## Zn2Ti3O8 [P6_3mc]
r2SCAN + SOC results
valence-band spin splitting Δv: 0.00 meV
CB spin splitting: 0.00 meV

## Ag2Au6In [C2/m]
r2SCAN meta-GGA results
worst-axis resistivity scaling figure of merit ρ0 × λ: 13.5 ×10⁻¹⁶ Ω m²